First-principles data

formula & space group & functional & result \\
\hline
Cs$_3$Rb$_3$H$_3$Br$_2$Cl & Cm & r2SCAN meta-GGA & mean Cl–neighbor distance (6 nearest neighbors) 3.396 Å; mean Br–neighbor distance (6 nearest neighbors) 3.487 Å \\
Sr$_6$As$_3$I$_2$Cl & C2/m & r2SCAN meta-GGA & mean Cl–neighbor distance (6 nearest neighbors) 3.429 Å; mean I–neighbor distance (6 nearest neighbors) 3.497 Å \\